Computed values

gas-phase dissociation SbH2(SMe) → SbH2 + SMe
functional: PBE0-D3(BJ)//ωB97X-D3(BJ)
remark: not checked against measurements
bond dissociation energy at 0 K: 2.35 eV

the gas-phase dissociation La(SH)2 → La(SH) + SH
functional: ωB97M-V//ωB97X-D3(BJ)
remark: not checked against measurements; spin-contaminated
bond dissociation energy at 0 K: 3.71 eV

cleavage of the TaH3–H bond in gas-phase TaH4
functional: B2GP-PLYP-D3(BJ)//ωB97X-D3(BJ)
remark: not checked against measurements
bond dissociation energy at 0 K: 2.97 eV

gas-phase dissociation AlMe(iPr) → Al(iPr) + CH3
functional: r2SCAN-D4//ωB97X-D3(BJ)
remark: not checked against measurements
bond dissociation energy at 0 K: 2.03 eV

gas-phase dissociation WPhCl5 → WPhCl4 + Cl
functional: ωB97M-V//ωB97X-D3(BJ)
remark: not checked against measurements
bond dissociation energy at 0 K: 1.61 eV

gas-phase dissociation Mo(NtBu)2H2 → Mo(NtBu)2H + H
functional: r2SCAN-D4//ωB97X-D3(BJ)
remark: not checked against measurements
bond dissociation energy at 0 K: 3.04 eV

gas-phase dissociation RuCp → Ru + Cp
functional: r2SCAN-D4//ωB97X-D3(BJ)
remark: not checked against measurements; an atom's spin-orbit lowering may be too small
bond dissociation energy at 0 K: 3.12 eV

reaction SiF(SH)(g) → SiF(g) + SH(g)
functional: r2SCAN-D4//ωB97X-D3(BJ)
remark: not checked against measurements
bond dissociation energy at 0 K: 3.73 eV

cleavage of the SnFBr–F bond in gas-phase SnF2Br
functional: B2GP-PLYP-D3(BJ)//ωB97X-D3(BJ)
remark: not checked against measurements
bond dissociation energy at 0 K: 2.73 eV

cleavage of the WO2Cl–Cl bond in gas-phase WO2Cl2
functional: PBE0-D3(BJ)//ωB97X-D3(BJ)
remark: not checked against measurements
bond dissociation energy at 0 K: 4.61 eV

cleavage of the RuS–S bond in gas-phase RuS2
functional: r2SCAN-D4//ωB97X-D3(BJ)
remark: not checked against measurements; a ground state's spin is unsure
bond dissociation energy at 0 K: 4.00 eV

gas-phase dissociation MoCp2(OMe)2 → MoCp2(OMe) + OCH3
functional: ωB97M-V//ωB97X-D3(BJ)
remark: not checked against measurements
bond dissociation energy at 0 K: 2.26 eV

MgO → Mg + O (gas phase)
functional: CCSD(T)//ωB97X-D3(BJ)
remark: not checked against measurements
bond dissociation energy at 0 K: 2.20 eV

cleavage of the SiFI–H bond in gas-phase SiHFI
functional: r2SCAN-D4//ωB97X-D3(BJ)
remark: not checked against measurements
bond dissociation energy at 0 K: 2.15 eV

gas-phase dissociation CH2SiMe3 → CH3Si(CH)(CH3)2 + H, parent molecule: trimethylsilylmethyl radical
functional: B2GP-PLYP-D3(BJ)//ωB97X-D3(BJ)
remark: not checked against measurements
bond dissociation energy at 0 K: 4.33 eV

the gas-phase dissociation W(CF3)F5 → WF5 + CF3
functional: PBE0-D3(BJ)//ωB97X-D3(BJ)
remark: not checked against measurements
bond dissociation energy at 0 K: 1.67 eV

cleavage of the CoI–I bond in gas-phase CoI2
functional: r2SCAN-D4//ωB97X-D3(BJ)
remark: not checked against measurements; includes a large, rough spin-orbit shift
bond dissociation energy at 0 K: 3.10 eV

gas-phase dissociation SiMeF2 → SiMeF + F
functional: r2SCAN-D4//ωB97X-D3(BJ)
remark: not checked against measurements
bond dissociation energy at 0 K: 5.47 eV

gas-phase dissociation WMe → W + CH3
functional: CCSD(T)//ωB97X-D3(BJ)
remark: not checked against measurements; a ground state's spin is unsure
bond dissociation energy at 0 K: 2.59 eV

gas-phase dissociation W(CO)4(NCMe) → W(CO)3(NCMe) + CO, NCMe: acetonitrile
functional: PBE0-D3(BJ)//ωB97X-D3(BJ)
remark: not checked against measurements
bond dissociation energy at 0 K: 1.96 eV

gas-phase dissociation WF5(OtBu) → WF4(OtBu) + F
functional: r2SCAN-D4//ωB97X-D3(BJ)
remark: not checked against measurements
bond dissociation energy at 0 K: 5.45 eV

the gas-phase dissociation GaF3(PMe3) → GaF2(PMe3) + F
functional: r2SCAN-D4//ωB97X-D3(BJ)
remark: not checked against measurements
bond dissociation energy at 0 K: 5.55 eV

the gas-phase dissociation Hf(NH2)2(NMe2) → Hf(NH2)(NMe2) + NH2
functional: B2GP-PLYP-D3(BJ)//ωB97X-D3(BJ)
remark: not checked against measurements
bond dissociation energy at 0 K: 4.27 eV

gas-phase dissociation SiH(OMe)2 → Si(OMe)2 + H
functional: r2SCAN-D4//ωB97X-D3(BJ)
remark: not checked against measurements
bond dissociation energy at 0 K: 1.92 eV